Calculated properties

| Crystal | Symmetry | Case | Theory | Remark | Result |
|---|---|---|---|---|---|
| YAuSi | - | (001) film, about 12 Å thick (on the ordered crystal's own axes), with La for the outermost Y | DFT-HSE06 | - | DOS within ~0.2 eV of E_F 0.395 states/eV per atom |
| Sc3Zn2Ga | P-3m1 | - | LDA (VWN) | - | DOS within ~0.2 eV of E_F 0.822 states/eV per atom |
| zirconium manganese germanide ZrMnGe | I4/mmm | - | DFT-r2SCAN | - | DOS within ~0.2 eV of E_F 0.514 states/eV per atom; spin polarization around the Fermi energy -17.99 %; highest spin moment of any atom 3.857 Bohr magnetons |
| intermetallic Co2Pd2Ni3 | R3m | - | DFT-PBEsol | - | DOS within ~0.2 eV of E_F 1.296 states/eV per atom; spin polarization around the Fermi energy -68.65 %; highest spin moment of any atom 1.861 Bohr magnetons |
| titanium cobalt silicide TiCo2Si | - | (110) film, around 8 angstroms thick, outermost cobalt swapped out for iron | DFT-PBEsol | doubtful | DOS within ~0.2 eV of E_F 0.769 states/eV per atom |
| (100)-oriented intermetallic Pd4Au5 surface | I4/mmm | 12.8 Å thick | DFT-PBEsol | doubtful | DOS within ~0.2 eV of E_F 0.801 states/eV per atom |
| (110)-oriented intermetallic ScHfRuCo surface | F-43m | 8.9 Å thick | DFT-PBEsol | - | DOS within ~0.2 eV of E_F 0.778 states/eV per atom |
| Co2CuAl3 | P4/mmm | (101) surface, 13.4 Å film | DFT (LDA) | - | DOS within ~0.2 eV of E_F 0.567 states/eV per atom |
| yttrium scandium sulfide YSc2S3 | P-3m1 | (10-10) surface, 12.9 Å thick | DFT-r2SCAN | - | DOS within ~0.2 eV of E_F 0.521 states/eV per atom |
| intermetallic SrZn2In | R3m | - | vdW-DF3-opt1 | - | DOS within ~0.2 eV of E_F 0.452 states/eV per atom; average band velocity magnitude at E_F 6.308 10⁵ m/s |
| (10-10)-oriented ordered CaMg1.5Zn0.5 surface | P63/mmc | 5.3 Å thick | DFT-HSE06 | - | DOS within ~0.2 eV of E_F 0.707 states/eV per atom |
| SrIrIn2Ga2 | Pmma | (001) surface, 21.8 Å film | DFT-r2SCAN | - | DOS within ~0.2 eV of E_F 0.370 states/eV per atom |
| (10-10)-oriented intermetallic Ru2Ir surface | P-3m1 | 7.0 Å thick | DFT-PBEsol | - | DOS within ~0.2 eV of E_F 1.258 states/eV per atom |
| (110)-oriented intermetallic HgTl surface | Pm-3m | 13.3 Å thick | optB86b-vdW | - | DOS within ~0.2 eV of E_F 0.476 states/eV per atom |
| yttrium nickel germanide YNi2Ge | - | (10-10) film, thickness t ≈ 10 Å (ordered-cell indices), Pt substitution at the outermost Ni sites | DFT-PBEsol | - | DOS within ~0.2 eV of E_F 0.688 states/eV per atom |
| nickel zinc germanide Ni6Zn2Ge | P-62m | (10-10) surface, 17.6 Å thick | DFT-HSE06 | - | DOS within ~0.2 eV of E_F 0.471 states/eV per atom |